## Ca6In5Al in Cmmm, orthorhombic
r2SCAN results
bare plasma frequency ω_pl: 5.93 eV
Fermi velocity v_F (rms): 9.40 ×10⁵ m/s
λ × ρ_0: 13.5 ×10⁻¹⁶ Ω m²
minimum plasma energy ħω_p: 5.69 eV
largest principal value of ω_p: 6.05 eV
product of resistivity and electron mean free path along the most favourable axis: 13.0 ×10⁻¹⁶ Ω m²

## Sr2Cu5Ge3 in Ibam, orthorhombic
r2SCAN results
bare plasma frequency ω_pl: 3.27 eV
Fermi velocity v_F (rms): 4.46 ×10⁵ m/s
λ × ρ_0: 22.2 ×10⁻¹⁶ Ω m²
minimum plasma energy ħω_p: 3.08 eV
largest principal value of ω_p: 3.59 eV
product of resistivity and electron mean free path along the most favourable axis: 17.9 ×10⁻¹⁶ Ω m²

## Cu2HgGeTe2Se2 in Fmm2, orthorhombic
r2SCAN+rVV10 results
bare plasma frequency ω_pl: 0.58 eV
Fermi velocity v_F (rms): 3.11 ×10⁵ m/s
λ × ρ_0: 564 ×10⁻¹⁶ Ω m²
minimum plasma energy ħω_p: 0.48 eV
largest principal value of ω_p: 0.63 eV
product of resistivity and electron mean free path along the most favourable axis: 435 ×10⁻¹⁶ Ω m²

## Y2RhGeSi in C2/m, monoclinic
r2SCAN results
bare plasma frequency ω_pl: 2.81 eV
Fermi velocity v_F (rms): 3.88 ×10⁵ m/s
λ × ρ_0: 26.2 ×10⁻¹⁶ Ω m²
minimum plasma energy ħω_p: 2.38 eV
largest principal value of ω_p: 3.35 eV
product of resistivity and electron mean free path along the most favourable axis: 21.2 ×10⁻¹⁶ Ω m²

## Ba2GaZrSe5 in Cmc2_1, orthorhombic
r2SCAN+rVV10 results
bare plasma frequency ω_pl: 1.95 eV
Fermi velocity v_F (rms): 4.28 ×10⁵ m/s
λ × ρ_0: 56.3 ×10⁻¹⁶ Ω m²
minimum plasma energy ħω_p: 0.35 eV
largest principal value of ω_p: 3.25 eV
product of resistivity and electron mean free path along the most favourable axis: 20.5 ×10⁻¹⁶ Ω m²

## MgPd3Sb2 in C2/m, monoclinic
r2SCAN results
bare plasma frequency ω_pl: 3.56 eV
Fermi velocity v_F (rms): 5.06 ×10⁵ m/s
λ × ρ_0: 20.8 ×10⁻¹⁶ Ω m²
minimum plasma energy ħω_p: 2.74 eV
largest principal value of ω_p: 4.28 eV
product of resistivity and electron mean free path along the most favourable axis: 14.9 ×10⁻¹⁶ Ω m²

## NbPt12Zn3 in P4/mmm, tetragonal
r2SCAN results
bare plasma frequency ω_pl: 4.08 eV
Fermi velocity v_F (rms): 3.65 ×10⁵ m/s
λ × ρ_0: 11.7 ×10⁻¹⁶ Ω m²
minimum plasma energy ħω_p: 3.17 eV
largest principal value of ω_p: 4.46 eV
product of resistivity and electron mean free path along the most favourable axis: 9.87 ×10⁻¹⁶ Ω m²

## Sc2RhPtGa4 in Amm2, orthorhombic
r2SCAN results
bare plasma frequency ω_pl: 4.54 eV
Fermi velocity v_F (rms): 5.09 ×10⁵ m/s
λ × ρ_0: 13.0 ×10⁻¹⁶ Ω m²
minimum plasma energy ħω_p: 3.97 eV
largest principal value of ω_p: 5.11 eV
product of resistivity and electron mean free path along the most favourable axis: 10.3 ×10⁻¹⁶ Ω m²

## MgIrGa3 in P2_1/m, monoclinic
r2SCAN results
bare plasma frequency ω_pl: 4.26 eV
Fermi velocity v_F (rms): 6.69 ×10⁵ m/s
λ × ρ_0: 19.3 ×10⁻¹⁶ Ω m²
minimum plasma energy ħω_p: 3.49 eV
largest principal value of ω_p: 4.77 eV
product of resistivity and electron mean free path along the most favourable axis: 15.2 ×10⁻¹⁶ Ω m²

## Tl2MgRh3F12 in R-3m, rhombohedral
r2SCAN results
bare plasma frequency ω_pl: 0.74 eV
Fermi velocity v_F (rms): 1.08 ×10⁵ m/s
λ × ρ_0: 115 ×10⁻¹⁶ Ω m²
minimum plasma energy ħω_p: 0.04 eV
largest principal value of ω_p: 0.91 eV
product of resistivity and electron mean free path along the most favourable axis: 76.6 ×10⁻¹⁶ Ω m²

## V3Mo3Ru in P2_1/m, monoclinic
r2SCAN results
bare plasma frequency ω_pl: 4.96 eV
Fermi velocity v_F (rms): 5.04 ×10⁵ m/s
λ × ρ_0: 10.8 ×10⁻¹⁶ Ω m²
minimum plasma energy ħω_p: 4.76 eV
largest principal value of ω_p: 5.23 eV
product of resistivity and electron mean free path along the most favourable axis: 9.36 ×10⁻¹⁶ Ω m²

## CaTi2Rh2 in I4/mmm, tetragonal
r2SCAN results
bare plasma frequency ω_pl: 2.93 eV
Fermi velocity v_F (rms): 2.71 ×10⁵ m/s
λ × ρ_0: 17.4 ×10⁻¹⁶ Ω m²
minimum plasma energy ħω_p: 2.93 eV
largest principal value of ω_p: 2.94 eV
product of resistivity and electron mean free path along the most favourable axis: 16.7 ×10⁻¹⁶ Ω m²